Task: estimate the transition-state theory on optB88-vdW//r2SCAN+rVV10 (no better than guessing on published processes) result for the initial uptake of bis(ethylbenzene)molybdenum after the inhibitor ethanol (100 Pa; a full layer wherever it stays) on bare Mo(110) vs. amorphous Si3N4, NH2 and NH densities 4.3 and 4.3 nm⁻² (precursor pressure at the surface 10 Pa) (remark: r2SCAN+rVV10 missed its lab check on sticking probabilities; first steps on ideal surfaces, not a film's selectivity; one patch of a glass that a learned potential made; the slab has a lower form; this approach missed its lab check on selectivity; uptake on Mo(110) is rough; uptake on Si3N4 is rough).
Answer: log10 of the uptake rate on Mo(110) over that on Si3N4 (150 °C) 3.0, log10 of the uptake rate on Mo(110) over that on Si3N4 (250 °C) 2.6 and log10 of the uptake rate on Mo(110) over that on Si3N4 (350 °C) 2.3